Relaxed structures from a DFT study of these cases:
- C on O's site with added H near the interface of amorphous HfO2 on amorphous In3GaZn2O8
- C on O's site near the interface of amorphous HfO2 on amorphous In3GaZn2O8

They can include metastable forms and reference structures, such as a clean host or a free molecule. Learned potentials proposed many of the starting structures, and made any amorphous part.

A periodic cell (CGa10Hf40In30O159Zn20), relaxed in HSE06:
260
Lattice="11 0 0 0 11 0 0 0 26.6804" pbc="T T T"
In 1.73 9.225 0.268
O 4.376 5.769 0.35
O 5.062 0.014 0.526
O 3.484 8.273 0.737
Ga 0.834 4.062 0.752
In 9.649 1.808 0.944
O 10.514 5.383 0.93
Zn 5.075 1.863 1.108
O 0.418 7.772 1.12
O 7.052 5.295 1.423
Zn 6.911 7.382 1.423
O 7.446 9.677 1.473
O 8.863 7.348 1.567
In 9.616 9.396 1.793
In 1.907 0.933 1.909
O 0.602 2.577 1.911
O 0.701 10.204 1.898
O 1.949 5.054 1.964
In 4.86 9.508 1.953
In 3.665 6.521 2.115
Zn 7.227 0.418 2.306
O 3.559 2.147 2.425
Zn 5.918 4.132 2.405
In 8.903 5.269 2.368
Ga 0.742 6.448 2.399
O 9.245 0.413 2.478
O 6.448 2.288 2.514
O 9.182 3.214 2.8
O 5.391 7.619 2.757
O 3.11 10.402 2.918
Zn 3.028 3.808 3.273
O 2.119 7.347 3.279
O 4.612 5.031 3.451
O 5.763 10.708 3.534
O 10.501 5.983 3.658
In 1.529 9.244 3.693
Zn 4.201 0.838 3.835
O 10.256 9.108 3.89
Zn 7.751 2.465 3.977
In 0.006 3.372 4.005
O 0.632 1.313 4.33
O 7.91 5.635 4.263
In 9.928 0.128 4.522
In 5.785 6.587 4.65
In 9.238 7.399 4.67
O 1.854 4.015 4.76
O 7.283 8.113 4.832
O 7.994 0.697 4.925
In 6.612 9.937 5.299
O 3.453 1.337 5.484
O 7.097 3.116 5.71
O 9.851 3.787 5.666
O 3.853 6.947 5.664
O 1.824 9.294 5.745
Ga 8.109 4.68 5.89
In 1.515 1.12 6.25
In 2.624 5.314 6.18
O 4.721 9.739 6.308
O 6.334 5.554 6.361
O 10.635 0.016 6.532
Ga 3.344 8.495 6.518
O 9.881 7.887 6.566
Ga 4.243 0.435 6.893
Zn 5.505 3.615 6.865
In 7.603 1.396 6.951
Zn 0.296 9.148 6.986
O 7.432 10.338 7.159
O 5.55 1.591 7.393
O 3.826 4.297 7.472
O 1.071 5.603 7.471
In 10.69 4.032 7.624
O 8.786 5.285 7.551
O 2.728 0.32 7.9
O 0.868 2.271 7.908
O 9.097 2.303 8.011
Ga 9.092 7.067 7.973
Zn 6.307 6.122 8.168
O 2.846 8.133 8.258
In 10.323 0.566 8.563
O 7.481 7.64 8.72
O 6.287 4.074 8.755
O 0.522 9.776 8.858
Zn 1.497 6.772 9.003
In 7.016 9.792 9.098
O 10.384 7.088 9.297
Zn 5.417 1.374 9.428
Zn 2.151 1.942 9.356
In 8.143 3.543 9.436
In 4.282 4.507 9.518
In 2.666 9.823 9.524
O 7.267 0.99 9.588
O 4.919 10.422 9.614
O 10.2 4.295 9.732
O 9.079 10.019 9.74
O 5.25 6.452 9.838
O 3.991 2.508 9.913
O 2.661 5.67 10.298
Ga 10.525 8.845 10.27
O 10.44 1.199 10.499
O 2.325 0.476 10.746
O 8.013 5.375 10.721
O 1.298 8.029 10.728
Ga 9.836 5.961 10.755
In 6.999 7.174 10.935
In 8.511 0.604 11.207
O 1.664 3.004 11.196
In 3.778 7.183 11.198
O 6.647 9.19 11.202
O 8.458 2.766 11.422
O 9.118 7.663 11.403
In 10.601 3.06 11.488
O 3.553 9.153 11.604
Ga 5.122 10.206 11.573
Zn 0.773 0.432 11.876
In 3.538 1.968 11.958
O 10.794 9.731 12.095
O 5.433 0.984 12.227
O 4.067 4.085 12.238
Zn 7.62 4.226 12.249
In 2.063 4.785 12.168
O 10.766 5.2 12.218
O 5.403 6.778 12.575
In 1.313 8.384 12.793
O 10.776 1.619 13.098
In 9.113 8.847 13.136
O 8.168 10.888 13.116
O 2.511 6.63 13.211
Ga 5.101 5.077 13.388
O 2.501 1.036 13.548
O 5.155 10.005 13.69
C 6.928 4.603 13.933
O 10.686 7.549 13.857
Zn 5.794 8.195 13.931
O 1.253 3.994 13.998
Hf 6.326 0.573 14.278
O 7.652 8.067 14.273
Zn 3.315 10.439 14.339
Hf 0.025 5.654 14.353
Zn 9.644 0.811 14.555
Hf 1.081 2.091 14.712
O 7.354 3.483 14.74
O 2.176 8.827 14.692
Zn 7.682 6.253 14.851
O 5.068 1.965 15.13
O 4.154 5.301 15.055
O 9.407 5.317 15.317
O 0.366 0.03 15.403
Hf 3.095 7.036 15.368
O 7.986 0.804 15.482
O 10.281 2.591 15.511
O 4.846 8.014 15.649
Hf 5.641 3.925 15.893
O 1.298 6.138 15.864
O 5.867 10.795 16.231
O 2.36 2.327 16.254
O 3.056 10.703 16.306
Hf 8.835 3.649 16.411
O 6.731 5.459 16.524
Hf 1.264 9.787 16.636
Hf 4.256 1.165 16.912
O 7.044 2.8 17.063
O 7.591 7.913 17.156
Hf 5.812 8.89 17.215
O 2.555 7.802 17.34
Hf 7.634 0.876 17.446
O 4.409 3.438 17.436
O 10.791 8.219 17.369
O 0.307 4.314 17.587
O 9.407 10.689 17.694
Hf 2.099 3.363 17.925
Hf 0.875 6.498 17.872
O 9.272 2.144 18.121
O 8.771 4.805 18.06
Hf 9.026 8.78 18.325
O 5.764 1.149 18.444
Hf 7.106 6.058 18.381
O 1.235 10.698 18.447
O 5.303 7.368 18.468
O 4.468 9.844 18.545
O 7.182 10.018 18.584
O 3.306 1.812 18.709
O 2.314 5.222 18.843
O 0.864 2.21 19.086
Hf 10.473 0.607 19.186
Hf 10.13 3.745 19.32
O 6.032 4.787 19.362
Hf 3.636 8.127 19.414
Hf 5.252 2.997 19.456
O 8.396 7.207 19.548
O 10.737 5.899 19.564
O 1.51 7.684 19.735
O 10.035 9.479 19.985
Hf 2.467 0.678 20.144
Hf 5.842 10.674 20.076
O 6.838 2.388 20.488
O 9.808 1.992 20.63
O 8.714 4.508 20.627
Hf 1.562 5.757 20.747
O 4.47 1.02 20.793
O 3.623 6.602 20.78
O 2.673 9.711 20.751
O 5.036 9 20.938
O 0.591 0.216 20.995
O 0.478 4.003 21.05
Hf 9.332 6.319 21.148
O 4.308 3.679 21.164
Hf 0.676 9.084 21.194
O 7.282 10.614 21.43
O 2.267 1.94 21.752
Hf 7.541 3.464 21.935
O 0.14 6.974 21.92
Hf 0.257 2.156 22.064
O 8.068 7.581 22.126
Hf 4.432 5.468 22.27
O 6.444 5.179 22.391
O 2.279 5.594 22.625
Hf 3.888 9.106 22.623
Hf 4.149 2.129 22.662
Hf 8.207 9.498 22.675
O 1.955 8.556 22.842
O 10.232 9.399 22.796
O 8.885 5.316 23.045
O 4.19 0.006 23.141
O 6.221 2.343 23.218
O 8.94 2.583 23.231
O 4.815 7.357 23.316
O 0.583 0.676 23.714
O 4.072 4.026 23.67
O 0.431 3.249 23.818
Hf 7.289 6.556 23.802
Hf 1.368 6.868 23.864
O 7.295 8.62 24.284
O 8.626 10.889 24.251
Hf 9.733 4.21 24.545
Hf 7.55 1.683 24.63
O 3.212 1.807 24.573
Hf 10.523 10.242 24.689
O 6.144 0.19 24.934
O 10.95 5.9 24.927
O 3.746 9.183 24.872
O 5.78 5.791 25.013
O 2.823 6.308 25.1
Hf 1.174 1.901 25.239
Hf 4.135 0.102 25.269
O 0.595 8.499 25.253
O 8.035 3.492 25.429
O 8.449 6.21 25.468
Hf 3.855 4.341 25.629
Hf 4.52 7.384 25.603
Hf 7.311 9.9 26.08
O 10.864 0.569 26.189
O 10.592 3.12 26.208
O 9.31 9.143 26.222
O 2.165 3.503 26.28
Zn 6.78 4.659 26.302
O 5.271 3.198 26.439
Hf 10.036 7.105 26.373
O 2.389 0.273 26.511
O 7.966 0.967 26.61
O 6.054 8.313 26.578

A periodic cell (CGa10Hf40In30O159Zn20), relaxed in HSE06:
260
Lattice="11 0 0 0 11 0 0 0 26.6804" pbc="T T T"
O 4.364 5.776 0.342
In 1.731 9.244 0.274
O 5.072 0.007 0.526
O 3.48 8.278 0.738
Ga 0.831 4.078 0.752
O 10.512 5.396 0.916
In 9.634 1.825 0.953
Zn 5.095 1.867 1.098
O 0.414 7.785 1.119
O 7.037 5.303 1.429
Zn 6.912 7.396 1.438
O 7.45 9.672 1.482
O 8.865 7.353 1.573
In 9.631 9.399 1.795
O 0.61 2.595 1.911
O 0.719 10.203 1.91
In 1.899 0.938 1.956
O 1.95 5.06 1.963
In 4.86 9.508 1.963
In 3.677 6.517 2.121
Zn 7.239 0.404 2.332
In 8.904 5.268 2.347
O 3.572 2.145 2.41
Zn 5.947 4.124 2.446
Ga 0.747 6.458 2.394
O 9.261 0.41 2.476
O 6.447 2.275 2.524
O 9.179 3.207 2.754
O 5.391 7.619 2.769
O 3.126 10.404 2.933
Zn 3.039 3.803 3.256
O 2.129 7.343 3.274
O 4.616 5.025 3.455
O 5.78 10.692 3.545
O 10.509 5.962 3.645
In 1.558 9.237 3.715
Zn 4.242 0.853 3.819
O 10.283 9.097 3.88
Zn 7.789 2.448 3.965
In 0.019 3.364 3.973
O 7.907 5.62 4.232
O 0.674 1.286 4.284
In 9.961 0.113 4.519
In 5.799 6.571 4.667
In 9.257 7.383 4.654
O 1.871 3.966 4.752
O 7.303 8.093 4.825
O 8.023 0.67 4.909
In 6.638 9.913 5.307
O 3.494 1.336 5.469
O 9.837 3.72 5.613
O 7.1 3.094 5.674
O 3.873 6.907 5.676
O 1.878 9.222 5.764
Ga 8.109 4.663 5.855
In 1.552 1.17 6.219
In 2.649 5.26 6.173
O 4.75 9.71 6.314
O 6.354 5.521 6.366
O 10.704 0.006 6.51
O 9.924 7.916 6.522
Ga 3.396 8.448 6.55
Zn 5.528 3.597 6.845
Ga 4.271 0.415 6.874
In 7.616 1.385 6.92
Zn 0.345 9.14 6.972
O 7.455 10.334 7.165
O 5.574 1.568 7.384
O 1.068 5.564 7.417
O 3.847 4.245 7.463
O 8.842 5.314 7.453
In 10.65 4.011 7.597
O 2.741 0.306 7.854
O 0.887 2.287 7.866
Ga 9.137 7.082 7.917
O 9.135 2.267 7.955
Zn 6.462 6.049 8.214
O 2.944 8.094 8.325
In 10.336 0.526 8.533
O 6.354 4.029 8.74
O 7.54 7.622 8.657
Zn 1.485 6.717 8.946
O 0.559 9.721 8.864
In 7.043 9.679 9.076
O 10.446 7.047 9.231
Zn 2.134 2.001 9.33
Zn 5.442 1.327 9.424
In 8.12 3.319 9.498
In 4.35 4.461 9.501
In 2.699 9.874 9.477
O 7.326 1.11 9.61
O 4.987 10.392 9.579
O 10.13 4.237 9.706
O 9.091 10.005 9.68
O 5.341 6.395 9.847
O 4.005 2.472 9.872
O 2.691 5.612 10.203
Ga 10.541 8.79 10.253
O 10.442 1.183 10.456
O 2.314 0.495 10.689
O 8.003 5.378 10.731
Ga 9.827 5.924 10.674
O 1.381 7.895 10.751
In 3.744 7.279 10.861
O 1.621 2.99 11.122
In 8.554 0.536 11.201
In 6.969 7.107 11.217
O 6.653 9.136 11.168
O 9.205 7.659 11.299
O 8.493 2.722 11.515
In 10.593 3.024 11.51
O 3.564 9.176 11.554
Ga 5.158 10.178 11.588
Zn 0.772 0.377 11.823
In 3.507 1.919 11.91
O 10.846 9.667 12.018
In 2.009 4.788 12.06
O 5.418 0.966 12.163
O 3.939 4.004 12.185
Zn 7.659 4.263 12.229
O 10.762 5.198 12.165
O 5.073 6.765 12.55
In 1.309 8.343 12.798
O 10.776 1.533 13.068
In 9.085 8.739 13.087
O 8.261 10.71 13.059
Ga 4.937 5.035 13.297
O 2.152 6.447 13.424
O 2.506 0.95 13.506
O 7.504 7.445 13.6
O 5.231 10.018 13.677
C 6.643 4.201 13.774
O 10.621 7.578 13.916
Zn 5.732 8.149 13.917
O 1.184 3.889 13.95
O 6.773 2.803 14.11
Hf 6.285 0.773 14.25
Hf 0.141 5.663 14.285
Zn 3.375 10.387 14.332
Zn 9.643 0.666 14.499
Hf 1.099 1.989 14.661
Zn 7.647 5.807 14.688
O 2.229 8.76 14.655
O 4.151 5.26 15.029
O 4.809 1.865 15.224
O 9.462 5.149 15.188
O 0.376 10.913 15.336
O 7.976 0.542 15.406
Hf 3.067 6.967 15.383
O 10.296 2.374 15.529
O 4.823 8.006 15.639
Hf 5.673 3.792 15.798
O 1.278 6.044 15.963
O 2.266 2.26 16.296
O 3.043 10.638 16.294
O 5.848 10.854 16.286
O 6.668 5.46 16.422
Hf 9.202 3.653 16.561
Hf 1.266 9.768 16.635
O 7.31 2.815 16.668
Hf 4.211 1.101 16.992
O 7.556 7.983 17.057
Hf 5.77 8.949 17.176
Hf 7.664 0.869 17.345
O 2.512 7.822 17.343
O 4.453 3.414 17.398
O 10.742 8.222 17.373
O 0.116 4.143 17.572
O 9.405 10.707 17.682
Hf 2.013 3.321 17.92
Hf 0.844 6.574 17.901
O 8.719 4.834 18.134
O 9.252 2.132 18.222
Hf 7.064 6.073 18.27
Hf 8.964 8.805 18.31
O 5.857 1.283 18.428
O 1.209 10.71 18.447
O 5.274 7.454 18.462
O 4.434 9.969 18.539
O 7.167 10.046 18.571
O 3.289 1.881 18.758
O 2.197 5.176 18.821
Hf 10.443 0.592 19.221
O 0.851 2.189 19.162
O 5.99 4.832 19.283
Hf 3.632 8.194 19.432
Hf 5.197 3.059 19.459
Hf 10.082 3.73 19.45
O 8.342 7.226 19.5
O 10.708 5.893 19.571
O 1.487 7.7 19.728
O 10.003 9.486 19.98
Hf 5.852 10.749 20.062
Hf 2.44 0.701 20.161
O 6.771 2.476 20.542
O 9.783 1.986 20.7
O 8.68 4.534 20.688
Hf 1.528 5.765 20.746
O 3.595 6.622 20.743
O 4.453 1.052 20.795
O 2.648 9.726 20.759
O 5.02 9.064 20.923
O 0.571 0.209 21.022
O 0.453 4.01 21.094
Hf 9.278 6.368 21.13
O 4.25 3.73 21.167
Hf 0.647 9.093 21.206
O 7.275 10.663 21.428
O 2.248 1.944 21.777
O 0.101 6.998 21.905
Hf 7.496 3.505 21.997
Hf 0.246 2.15 22.112
O 8.03 7.624 22.116
Hf 4.397 5.513 22.27
O 6.408 5.223 22.394
O 2.253 5.632 22.619
Hf 3.867 9.147 22.622
Hf 4.132 2.165 22.669
Hf 8.183 9.538 22.683
O 1.933 8.579 22.843
O 10.205 9.417 22.805
O 4.174 0.039 23.148
O 8.854 5.355 23.068
O 6.191 2.38 23.266
O 8.915 2.613 23.273
O 4.783 7.396 23.304
O 0.574 0.687 23.737
O 4.046 4.062 23.665
O 0.421 3.26 23.841
Hf 7.272 6.591 23.812
Hf 1.349 6.895 23.873
O 7.275 8.65 24.288
O 8.611 10.919 24.262
O 3.204 1.837 24.58
Hf 9.717 4.227 24.558
Hf 7.531 1.71 24.668
Hf 10.501 10.256 24.707
O 6.133 0.205 24.938
O 10.93 5.922 24.921
O 3.729 9.21 24.876
O 5.761 5.818 25.006
O 2.805 6.332 25.098
Hf 4.125 0.128 25.276
Hf 1.167 1.909 25.269
O 0.584 8.519 25.259
O 8.03 3.518 25.468
O 8.424 6.246 25.483
Hf 3.85 4.347 25.627
Hf 4.5 7.406 25.608
Hf 7.289 9.914 26.096
O 10.851 0.573 26.208
O 10.585 3.127 26.216
O 9.294 9.158 26.224
O 2.157 3.523 26.279
Zn 6.758 4.691 26.308
O 5.27 3.192 26.412
Hf 10.024 7.121 26.375
O 2.385 0.3 26.522
O 7.946 0.979 26.629
O 6.045 8.317 26.584

A periodic cell (CGa10Hf40In30O159Zn20, charge -1, net moment 1 μB), relaxed in HSE06:
260
Lattice="11 0 0 0 11 0 0 0 26.6804" pbc="T T T"
O 4.325 5.789 0.323
In 1.714 9.249 0.257
O 5.043 0.031 0.531
O 3.468 8.291 0.726
Ga 0.825 4.082 0.754
O 10.505 5.401 0.915
In 9.631 1.827 0.959
Zn 5.075 1.888 1.111
O 0.399 7.793 1.113
O 7.033 5.31 1.429
Zn 6.9 7.4 1.421
O 7.428 9.676 1.469
O 8.851 7.356 1.561
In 9.61 9.397 1.794
In 1.903 0.948 1.945
O 0.602 2.596 1.912
O 0.702 10.217 1.895
O 1.938 5.067 1.969
In 4.856 9.521 1.96
In 3.666 6.529 2.114
Zn 7.222 0.417 2.313
O 3.566 2.157 2.437
In 8.899 5.274 2.359
Ga 0.733 6.467 2.393
O 9.24 0.411 2.483
O 6.45 2.287 2.532
Zn 5.949 4.132 2.452
O 9.177 3.212 2.777
O 5.383 7.629 2.757
O 3.12 10.416 2.924
Zn 3.037 3.823 3.277
O 2.116 7.365 3.257
O 4.616 5.042 3.444
O 10.495 5.987 3.649
O 5.78 10.705 3.55
In 1.531 9.257 3.686
Zn 4.226 0.846 3.849
O 10.257 9.103 3.879
Zn 7.775 2.45 3.999
In 0.026 3.353 4.002
O 7.9 5.624 4.248
O 0.683 1.276 4.29
In 9.949 0.124 4.522
In 5.785 6.585 4.671
In 9.241 7.392 4.681
O 1.871 4 4.766
O 7.289 8.112 4.835
O 8.019 0.687 4.958
In 6.646 9.944 5.33
O 3.501 1.323 5.513
O 9.833 3.698 5.632
O 3.846 6.917 5.644
O 7.096 3.1 5.72
O 1.86 9.305 5.726
Ga 8.109 4.665 5.876
In 1.56 1.084 6.238
In 2.647 5.262 6.232
O 4.751 9.718 6.303
O 6.351 5.545 6.375
O 10.676 0.004 6.508
Ga 3.368 8.476 6.499
O 9.915 7.908 6.553
Ga 4.286 0.408 6.929
Zn 5.544 3.595 6.925
In 7.641 1.405 7
Zn 0.347 9.136 6.978
O 7.449 10.339 7.21
O 5.588 1.569 7.426
O 3.883 4.3 7.528
O 8.855 5.304 7.46
O 1.068 5.524 7.483
In 10.638 3.973 7.643
O 2.762 0.255 7.91
O 0.908 2.241 7.881
O 9.136 2.304 8.048
Ga 9.18 7.038 7.962
Zn 6.393 6.066 8.209
O 2.861 8.097 8.221
In 10.366 0.557 8.541
O 6.377 4.077 8.812
O 7.575 7.56 8.756
O 0.536 9.745 8.837
Zn 1.546 6.708 9.008
In 7.077 9.666 9.128
Zn 2.204 1.879 9.318
O 10.459 7.018 9.288
Zn 5.48 1.3 9.476
In 4.347 4.467 9.599
In 2.683 9.73 9.555
O 5.058 10.361 9.611
O 7.363 1.173 9.667
In 8.094 3.375 9.696
O 10.125 4.247 9.744
O 9.104 10.017 9.716
O 4.035 2.448 9.865
O 5.337 6.409 9.888
Ga 10.566 8.794 10.246
O 2.715 5.671 10.294
O 10.556 1.166 10.47
O 2.395 0.422 10.727
O 1.386 8.053 10.687
Ga 9.851 5.893 10.777
O 8.079 5.244 11.132
In 7.07 7.041 11.053
In 8.638 0.569 11.217
O 1.742 2.982 11.165
O 6.714 9.082 11.231
In 3.881 7.12 11.266
O 9.216 7.652 11.331
In 10.707 3.026 11.495
O 8.643 2.679 11.62
O 3.65 9.104 11.595
Ga 5.215 10.142 11.603
Zn 0.849 0.368 11.86
In 3.571 1.938 11.914
O 4.113 4.097 12.098
O 10.869 9.679 12.062
O 5.457 0.958 12.151
In 2.103 4.775 12.169
O 10.938 5.217 12.152
O 5.517 6.683 12.637
In 1.344 8.303 12.773
Zn 7.974 4.029 12.858
O 10.859 1.54 13.09
In 9.166 8.814 13.073
O 8.297 10.78 13.063
O 2.641 6.615 13.173
Ga 5.232 4.925 13.315
O 2.584 1.002 13.539
O 5.274 10.043 13.688
C 6.402 3.41 13.805
O 10.716 7.465 13.839
O 1.246 3.922 13.977
Zn 5.905 8.191 13.957
O 7.751 7.812 14.1
Hf 6.288 0.816 14.218
Hf 10.939 5.548 14.35
Zn 3.395 10.382 14.318
O 9.127 4.638 14.372
Zn 9.68 0.71 14.492
O 2.226 8.772 14.641
Hf 1.118 2.003 14.695
O 4.346 5.311 15.002
O 7.983 0.704 15.341
O 4.904 1.872 15.29
Hf 3.147 6.995 15.317
O 0.394 10.94 15.355
Zn 8.246 6.685 15.51
O 10.343 2.476 15.58
O 4.881 8.038 15.628
O 1.47 5.938 15.789
Hf 5.653 3.854 15.871
O 9.972 5.933 16.231
O 2.315 2.239 16.311
O 6.907 5.424 16.332
O 3.078 10.621 16.281
O 5.908 10.836 16.275
Hf 9.16 3.862 16.399
O 7.331 2.851 16.589
Hf 1.291 9.728 16.638
Hf 4.23 1.066 17
O 7.602 7.931 17.048
Hf 5.791 8.966 17.179
Hf 7.698 0.927 17.31
O 2.464 7.83 17.276
O 4.418 3.415 17.427
O 10.755 8.282 17.365
O 0.12 4.114 17.573
Hf 0.609 6.392 17.603
O 9.396 10.692 17.649
Hf 2.026 3.308 17.922
O 9.231 2.091 18.226
O 8.62 4.693 18.2
Hf 7.056 6.031 18.293
Hf 8.999 8.814 18.331
O 5.894 1.281 18.416
O 5.259 7.431 18.409
O 1.23 10.685 18.45
O 4.44 9.962 18.508
O 7.176 10.003 18.566
O 2.128 5.214 18.711
O 3.307 1.858 18.762
Hf 10.445 0.586 19.197
O 0.863 2.157 19.152
O 5.933 4.82 19.254
Hf 3.562 8.168 19.345
Hf 10.029 3.69 19.401
Hf 5.188 3.019 19.47
O 10.652 5.898 19.498
O 8.301 7.195 19.486
O 1.463 7.75 19.765
O 9.975 9.496 19.989
Hf 2.438 0.685 20.15
Hf 5.863 10.716 20.052
O 6.773 2.501 20.556
Hf 1.491 5.807 20.618
O 3.594 6.597 20.643
O 9.784 1.961 20.691
O 8.686 4.512 20.716
O 2.672 9.726 20.75
O 4.476 1.046 20.784
O 5.026 9.052 20.899
O 0.576 0.203 21.008
O 0.442 4.016 21.04
Hf 9.269 6.351 21.106
O 4.236 3.716 21.151
Hf 0.659 9.086 21.188
O 7.279 10.666 21.421
O 2.255 1.938 21.763
O 0.066 6.997 21.883
Hf 7.48 3.524 22.02
Hf 0.258 2.176 22.071
O 8.027 7.617 22.103
Hf 4.353 5.521 22.214
O 6.374 5.234 22.379
O 2.23 5.656 22.525
Hf 3.868 9.152 22.587
Hf 4.13 2.165 22.66
Hf 8.184 9.531 22.671
O 1.929 8.579 22.827
O 10.197 9.413 22.806
O 4.171 0.042 23.139
O 8.818 5.345 23.074
O 6.175 2.387 23.284
O 8.894 2.614 23.285
O 4.76 7.391 23.272
O 4.017 4.076 23.636
O 0.57 0.694 23.725
O 0.404 3.267 23.822
Hf 7.25 6.592 23.796
Hf 1.33 6.88 23.814
O 7.261 8.65 24.27
O 8.597 10.915 24.261
O 3.201 1.846 24.575
Hf 9.703 4.227 24.556
Hf 7.523 1.711 24.675
Hf 10.498 10.261 24.689
O 6.124 0.204 24.944
O 10.917 5.925 24.902
O 3.72 9.215 24.863
O 5.747 5.823 25.003
O 2.793 6.324 25.044
O 0.574 8.519 25.244
Hf 4.114 0.13 25.269
Hf 1.153 1.916 25.254
O 8.02 3.52 25.481
O 8.409 6.258 25.476
Hf 3.837 4.352 25.601
Hf 4.474 7.409 25.591
Hf 7.287 9.907 26.079
O 10.838 0.583 26.196
O 10.578 3.133 26.213
O 9.288 9.16 26.218
O 2.146 3.532 26.27
Zn 6.745 4.701 26.306
O 5.253 3.207 26.416
Hf 10.018 7.123 26.36
O 2.37 0.307 26.511
O 7.94 0.979 26.634
O 6.032 8.319 26.563
